Computed values

1. CuPd$_3$Pt$_2$ in P4/mmm, no. 123: DFT (r2SCAN) DOS near E$_F$ (about ±0.4 eV) 1.283 states/eV per atom, Hill shear modulus 57.85 GPa, E$_{Hill}$ 158.9 GPa, stiffness matrix element C11 316.6 GPa, stiffness matrix element C12 136.1 GPa, stiffness matrix element C13 185.0 GPa
2. Al8C3N4 in R-3m: DFT (LDA) DOS near E$_F$ (about ±0.4 eV) 0.088 states/eV per atom
3. Cu$_4$Hf$_3$Ge$_2$ in P-62m, no. 189: r²SCAN-L DOS near E$_F$ (about ±0.4 eV) 0.333 states/eV per atom
4. Cu$_4$Pd$_5$ in I4/mmm, no. 139, Cu$_{\mathrm{Pd}}^{0}$ (next to 6 Cu and 6 Pd), 27-atom cell: r²SCAN+D3(BJ)-ATM DOS near E$_F$ (about ±0.4 eV) 0.778 states/eV per atom
5. Pt$_2$Te$_2$Se$_5$S$_3$ in P1, no. 1: optB88-vdW DOS near E$_F$ (about ±0.4 eV) 0.301 states/eV per atom
6. YZr2Pt9 in P4/mmm, neutral Pt vacancy (site 1 of 4), 24-atom cell: r²SCAN+SOC DOS near E$_F$ (about ±0.4 eV) 0.366 states/eV per atom
7. Al$_7$Zn$_4$Y$_3$ in P-1, no. 2, Y$_{\mathrm{Al}}^{0}$ (next to 5 Al, 2 Y and 3 Zn), 28-atom cell: vdW-DF-cx DOS near E$_F$ (about ±0.4 eV) 0.404 states/eV per atom
8. ZnCu$_2$Sc$_2$ in P4/mbm, no. 127: SG4 DOS near E$_F$ (about ±0.4 eV) 0.840 states/eV per atom
9. SnTa$_3$ in Pm-3n, no. 223, Mg$_{\mathrm{Ta}}$, 1 in 24: r²SCAN+SOC DOS near E$_F$ (about ±0.4 eV) 0.804 states/eV per atom
10. MgY3Cu8 in Cm, neutral Cu vacancy (site 1 of 4), 36-atom cell: hybrid DFT (HSE06) DOS near E$_F$ (about ±0.4 eV) 0.485 states/eV per atom
11. Ni$_5$CuTe$_8$ in I-4m2, no. 119, Mg$_{\mathrm{Ni}}$ (4-fold site), 1 in 10: DFT (r2SCAN) DOS near E$_F$ (about ±0.4 eV) 0.615 states/eV per atom
12. Hf2Zr2Ti3N7 in R3m, O substituting for N (site 2 of 7), 14.3% O: DFT (r2SCAN) DOS near E$_F$ (about ±0.4 eV) 0.383 states/eV per atom